First-principles data

crystal; symmetry; system; functional; remark; isotropic hyperfine coupling constant a_iso for ¹¹⁵In [MHz]; b(¹¹⁵In) (A∥ = a + 2b) [MHz]
InGaZnO4; P2/m, #10; Zn antisite on the In site, Ga and Zn ordered in rows, charge +1, spin 1, on the In site with 6 O at a mean 2.19 Å, about Cs symmetry, nucleus: In with 6 O at 2.14 to 2.22 Å, 2.19 Å from the atom with the most spin, mean of 2 alike; DFT-HSE06; the isotropic part lacks core polarization; -114; -2.09